Computed values

Calculations on MoN2W (P3m1, No. 156) with PET-MAD-S 1.6 (machine-learned potential) (remark: without LO-TO splitting) yield a highest optical phonon frequency at Γ of 609 1/cm.

With PBE, we obtain for RhSn (P63/mmc, No. 194) (remark: without LO-TO splitting) a highest optical phonon frequency at Γ of 196 1/cm.

Calculations on BiO3Ru (R3c, No. 161) with SevenNet-l3i5 (machine-learned potential) (remark: without LO-TO splitting) yield a highest optical phonon frequency at Γ of 548 1/cm.

Calculations on a 2D form of GeSnTe2 with PBEsol (remark: without LO-TO splitting) yield a highest optical phonon frequency at Γ of 184 1/cm.